PtRh2O4 (P2/m) | r2SCAN+rVV10 | formation energy: -0.76 eV atom⁻¹
Li3 O4 Os1 (No. 13) | r2SCAN | formation energy: -1.80 eV atom⁻¹
P1 Si1 V2 (No. 31) | r2SCAN | formation energy: -0.56 eV atom⁻¹
Co1 La2 Ni1 O6 (No. 14) | r2SCAN+U | formation energy: -2.53 eV atom⁻¹
CaAc2GeO6 (R-3) | HSE06 | formation energy: -2.92 eV atom⁻¹
Br5 Pb2 Rb1 (No. 140) | r2SCAN | formation energy: -1.33 eV atom⁻¹
Cs1 H1 Ni1 Se2 (No. 11) | r2SCAN+rVV10 | formation energy: -0.58 eV atom⁻¹
Mn2 P1 (No. 129) | r2SCAN+rVV10 | formation energy: -0.58 eV atom⁻¹
Hf4TaAu5 (P4/n) | PBE | formation energy: -0.47 eV atom⁻¹
Na3W2Br9 (Cm) | r2SCAN+rVV10 | formation energy: -1.02 eV atom⁻¹
Ba1 Er2 S1 Se4 Sr1 (No. 63) | PBE | formation energy: -2.00 eV atom⁻¹
Gd1 Ir1 Si1 (No. 62) | PBE | formation energy: -1.00 eV atom⁻¹
Sr2NiRhO6 (Fm-3m) | r2SCAN+U | formation energy: -1.90 eV atom⁻¹
B1 In1 Mn3 (No. 221) | r2SCAN | formation energy: -0.15 eV atom⁻¹
F4 O3 S2 (No. 146) | r2SCAN+D4 | formation energy: -1.54 eV atom⁻¹
Nb3 Tl1 (No. 223) | r2SCAN | formation energy: 0.14 eV atom⁻¹